DFT results

At the optB88-vdW//rev-vdW-DF2 level, the elementary step CCHOH* + O* → CCHO* + OH* on Ru(0001) (remark: the same calculation in rev-vdW-DF2 missed its lab check; the top lies below the separated reactants or products) shows a ΔE‡ from the separately adsorbed reactants of 0.42 eV. According to HSE06 on r2SCAN geometries, an In atom (bonded to 5 O and 1 H; to 6 O without the defect; 2.01 Å from the defect) at an O vacancy holding one H (charge -1; as H on metal; the missing O was bonded to 2 In and 2 Zn; nearest metals Zn at 2.0 Å, In at 2.3 Å, In at 2.4 Å, Ga at 2.5 Å and Zn at 2.6 Å) in amorphous indium gallium zinc oxide with an atomic ratio of In:Ga:Zn = 3:1:1 (remark: such values missed their lab check, which had only other elements; a learned potential made the glass; it may ionize in a larger cell; metals trap two of the electrons, and in HSE06 such forms are almost never as stable as charge +1) has a ¹¹⁵In NMR quadrupolar coupling parameter C_Q of 170 MHz. According to r2SCAN+rVV10, H-covered Si(111) at 7.8 H atoms/nm², starting from the clean (2×2) reconstruction with adatoms and rest atoms (lateral cell area of 1.53 nm²) (remark: a rebuilt layer, which a real surface needn't reach) has an avg. Bader partial charge, added H on 1 Si of -0.66 e and a ⟨d(H–Si)⟩ for added H bonded to 1 Si of 1.493 Å. According to PBE0-D3(BJ)//ωB97X-D3(BJ), the gas-phase dissociative ionization e⁻ + SiOCl → SiCl + O⁺ + 2 e⁻ (remark: not checked against measurements) has a thermochemical threshold Eth(0 K) of 19.31 eV. According to ωB97M-V//ωB97X-D3(BJ), SH⁻ formation from P(SH)2 by gas-phase DEA with loss of neutral P(SH) (remark: not checked against measurements; a ground state's spin is unsure) has a thermochemical threshold Eth(0 K) of 0.54 eV. At the B2GP-PLYP-D3(BJ)//ωB97X-D3(BJ) level, the gas-phase dissociative ionization e⁻ + HfCl2(NEt2) → HfCl2⁺ + NEt2 + 2 e⁻ (remark: not checked against measurements) shows a thermochemical threshold Eth(0 K) of 11.67 eV. According to rev-vdW-DF2//r2SCAN+rVV10, the reaction O-H* + Hf(OiPr)4 → O-Hf(OiPr)3* + iPrOH (Hf(OiPr)4 = tetraisopropoxohafnium) at a full inhibitor layer of bis(dimethylamino)dimethylsilane (bound by SiMe2(NMe2)2 + H* → SiC4H12N* + C2H7N; 2.1 per nm²), less one molecule per cell, on amorphous SiO2 surface with an OH density of 4.1 nm⁻² (lateral cell area: 1.45 nm²) (remark: not checked against measurements; one patch of a glass that a learned potential made; the reference layer relaxed to a lower form; the separated products may be too high; the slab has a lower form) has a ΔE_rxn (separated reactants → separated products) of -0.69 eV. At the r2SCAN+rVV10 level, H-covered Ir(111) at a coverage of 11.8 H atoms/nm², starting from the clean surface (lateral cell area of 0.76 nm²) (remark: from a provisional projection) shows an average ICOHP of the H-Ir bonds for added H coordinated to 1 Ir of -3.71 eV and an average H–Ir ICOBI of added H atoms coordinated to 1 Ir of 0.62.